1. zirconium titanium nitride (ZrTi2N4) in Cmcm, (130) facet, terminated by ZrN over 2 N: r²SCAN γ_surf 1.58 J m⁻²